With HSE06 hybrid DFT, we obtain for Cl on C's site in C in Fd-3m a distance from the Cl atom to its nearest neighbour, C (charge +2) of 1.74 Å, a displacement of the Cl atom from the lattice site (charge +2) of 0.17 Å, a distance from the Cl atom to its nearest neighbour, C (charge +1) of 1.74 Å, a displacement of the Cl atom from the lattice site (charge +1) of 0.33 Å, a distance from the Cl atom to its nearest neighbour, C (charge 0) of 1.72 Å and a displacement of the Cl atom from the lattice site (charge 0) of 0.34 Å.